Computed values

| formula | case | method | remark | result |
|---|---|---|---|---|
| beta-silicon carbide | carbon–carbon defect pair (C_Si–C_Si), 3C polytype, charge +1, spin 1/2, about Cs symmetry, nucleus: C with 3 C at 1.52 to 1.53 Å, part of the defect, 2.69 Å from the atom with the most spin | DD-PBE0 on HSE06 geometries | - | isotropic ¹³C hyperfine coupling a 7.82 MHz; axial ¹³C hyperfine coupling b (A∥ = a + 2b) -1.45 MHz; net spin on the atom (in its Voronoi cell) -0.001 electrons |
| diamond (carbon) | silicon–magnesium defect pair (Si_C–Mg_C), charge +1, spin 1/2, about Cs symmetry, nucleus: C with 3 C at 1.52 to 1.54 Å and 1 Si at 1.82 Å, 3.0 Å from the atom with the most spin, mean of 2 alike | r²SCAN on HSE06 geometries | probably depends on the cell's size; in a test radical the isotropic part was over 25% off the all-electron value | isotropic ¹³C hyperfine coupling a 2.80 MHz; axial ¹³C hyperfine coupling b (A∥ = a + 2b) 2.58 MHz |